Y2Al3Si2 (C2/m)
functional: DFT-r2SCAN
ε″ (interband, 3 eV): 20
ε″ (interband, 5 eV): 8.6

RhIn4 (P4/mmm)
functional: DFT-r2SCAN
ε″ (interband, 0.5 eV): 40
ε″ (interband, 0.75 eV): 50
ε″ (interband, 1 eV): 34
ε″ (interband, 1.25 eV): 21
ε″ (interband, 1.5 eV): 19
ε″ (interband, 2 eV): 14

Sr2CuGe2Si (Fmmm)
functional: DFT-r2SCAN
ε″ (interband, 0.5 eV): 14
ε″ (interband, 0.75 eV): 20
ε″ (interband, 1 eV): 14
ε″ (interband, 1.25 eV): 9.3
ε″ (interband, 1.5 eV): 8.1
ε″ (interband, 2 eV): 17

Y2Zn3Ga4Al (P-4m2)
functional: DFT-r2SCAN
ε″ (interband, 0.5 eV): 31
ε″ (interband, 0.75 eV): 42
ε″ (interband, 1 eV): 37
ε″ (interband, 1.25 eV): 30
ε″ (interband, 1.5 eV): 31
ε″ (interband, 2 eV): 28

VFeNiRh (Pmmm)
functional: DFT-r2SCAN
ε″ (interband, 0.5 eV): 37
ε″ (interband, 0.75 eV): 31
ε″ (interband, 1 eV): 32
ε″ (interband, 1.25 eV): 37
ε″ (interband, 1.5 eV): 46
ε″ (interband, 2 eV): 51

ZrTi2Te (Cmcm)
functional: DFT-r2SCAN
ε″ (interband, 3 eV): 17
ε″ (interband, 5 eV): 6.9

Zr2MoRh (Fm-3m)
functional: DFT-r2SCAN
ε″ (interband, 0.5 eV): 53
ε″ (interband, 0.75 eV): 41
ε″ (interband, 1 eV): 36
ε″ (interband, 1.25 eV): 34
ε″ (interband, 1.5 eV): 39
ε″ (interband, 2 eV): 23

Sr3In2GeSi (Imm2)
functional: DFT-r2SCAN
ε″ (interband, 0.5 eV): 6.2
ε″ (interband, 0.75 eV): 7.6
ε″ (interband, 1 eV): 11
ε″ (interband, 1.25 eV): 11
ε″ (interband, 1.5 eV): 12
ε″ (interband, 2 eV): 13

ScSb (Pm-3m)
functional: DFT-r2SCAN
ε″ (interband, 0.5 eV): 70
ε″ (interband, 0.75 eV): 24
ε″ (interband, 1 eV): 11
ε″ (interband, 1.25 eV): 9.3
ε″ (interband, 1.5 eV): 15
ε″ (interband, 2 eV): 18

YNi3Ga2 (P-62m)
functional: DFT-r2SCAN
ε″ (interband, 0.5 eV): 114
ε″ (interband, 0.75 eV): 57
ε″ (interband, 1 eV): 30
ε″ (interband, 1.25 eV): 23
ε″ (interband, 1.5 eV): 19
ε″ (interband, 2 eV): 17

LaTiGe3 (P63/mmc)
functional: DFT-r2SCAN
ε″ (interband, 0.5 eV): 42
ε″ (interband, 0.75 eV): 27
ε″ (interband, 1 eV): 32
ε″ (interband, 1.25 eV): 28
ε″ (interband, 1.5 eV): 22
ε″ (interband, 2 eV): 22

Sr2Au3ZnSb4 (P-4m2)
functional: r²SCAN+rVV10
ε″ (interband, 3 eV): 14
ε″ (interband, 5 eV): 6.4

SrPd4CuSb2 (R-3m)
functional: DFT-r2SCAN
ε″ (interband, 3 eV): 7.1
ε″ (interband, 5 eV): 5.7

Mg3Au2 (I4/mmm)
functional: DFT-r2SCAN
ε″ (interband, 0.5 eV): 73
ε″ (interband, 0.75 eV): 56
ε″ (interband, 1 eV): 31
ε″ (interband, 1.25 eV): 29
ε″ (interband, 1.5 eV): 22
ε″ (interband, 2 eV): 14

Ti3Ta3N (Fd-3m)
functional: DFT-r2SCAN
ε″ (interband, 0.5 eV): 119
ε″ (interband, 0.75 eV): 67
ε″ (interband, 1 eV): 53
ε″ (interband, 1.25 eV): 41
ε″ (interband, 1.5 eV): 33
ε″ (interband, 2 eV): 27

Mg8Sn2Si (C2/m)
functional: DFT-r2SCAN
ε″ (interband, 0.5 eV): 60
ε″ (interband, 0.75 eV): 40
ε″ (interband, 1 eV): 31
ε″ (interband, 1.25 eV): 29
ε″ (interband, 1.5 eV): 21
ε″ (interband, 2 eV): 20

Ca2CuGe3 (Pmm2)
functional: DFT-r2SCAN
ε″ (interband, 3 eV): 14
ε″ (interband, 5 eV): 7.2

Sr3Ag2Si4 (C2/m)
functional: DFT-r2SCAN
ε″ (interband, 0.5 eV): 15
ε″ (interband, 0.75 eV): 12
ε″ (interband, 1 eV): 14
ε″ (interband, 1.25 eV): 11
ε″ (interband, 1.5 eV): 11
ε″ (interband, 2 eV): 12

Pt5Zn4Al (P4/mmm)
functional: DFT-r2SCAN
ε″ (interband, 3 eV): 11
ε″ (interband, 5 eV): 6.6

La2Cu3AuAl4 (P-4m2)
functional: DFT-r2SCAN
ε″ (interband, 3 eV): 9.1
ε″ (interband, 5 eV): 8.7

Ca3LaIr8 (P3m1)
functional: DFT-r2SCAN
ε″ (interband, 0.5 eV): 41
ε″ (interband, 0.75 eV): 44
ε″ (interband, 1 eV): 47
ε″ (interband, 1.25 eV): 51
ε″ (interband, 1.5 eV): 38
ε″ (interband, 2 eV): 28

Rh3Pt4 (Immm)
functional: DFT-r2SCAN
ε″ (interband, 0.5 eV): 132
ε″ (interband, 0.75 eV): 73
ε″ (interband, 1 eV): 56
ε″ (interband, 1.25 eV): 44
ε″ (interband, 1.5 eV): 36
ε″ (interband, 2 eV): 25

LaNiBC (P4/nmm)
functional: DFT-r2SCAN
ε″ (interband, 3 eV): 8.3
ε″ (interband, 5 eV): 6.5

YIr2Si2 (I4/mmm)
functional: DFT-r2SCAN
ε″ (interband, 3 eV): 11
ε″ (interband, 5 eV): 9.5